Computed values

Q: What does r2SCAN give for Ta3TiCu6Ga2 in Cm?
A: The DOS within ~0.4 eV of EF is 0.811 states/eV per atom and the formation energy referenced to the Cmmm phases of Ti2Cu3Ga and Ta2Cu3Ga is 20.53 meV per atom.

Task: estimate the HSE06 result for neutral antisite aluminum on the rhodium sublattice (AlRh) (14-fold site) in YRh4Ga2Al in #166 (calculated in a cell of 32 atoms).
Answer: DOS within ~0.4 eV of EF 0.301 states/eV per atom

Task: estimate the HISS result for molybdenum at the niobium position (MoNb) in Sc2NbZn in #123 (substituted fraction x = 1/8) (remark: doubtful: the average over energy may be far from the value at the Fermi level itself, and can even change the other way).
Answer: DOS within ~0.4 eV of EF 0.541 states/eV per atom

Task: estimate the WC result for Ti3Pd5 in #123.
Answer: DOS within ~0.4 eV of EF 0.769 states/eV per atom

Task: estimate the SG4 result for hafnium at the strontium position (HfSr) in SrPdAu4 in #187 (substituted fraction x = 1/6).
Answer: DOS within ~0.4 eV of EF 0.381 states/eV per atom

Q: What does LDA give for indium at the titanium position (InTi) in MAX-phase Ti2GaC (substituted fraction x = 1/16)?
A: The DOS within ~0.4 eV of EF is 0.386 states/eV per atom.

Q: What does r2SCAN give for neutral antisite tin on the nickel sublattice (SnNi) in Ni3Sn7 in #229 (calculated in a cell of 40 atoms) (remark: doubtful)?
A: The DOS within ~0.4 eV of EF is 0.447 states/eV per atom.

Q: What does HSE06 give for Y6As2Sb3Bi in #2?
A: The DOS within ~0.4 eV of EF is 0.094 states/eV per atom.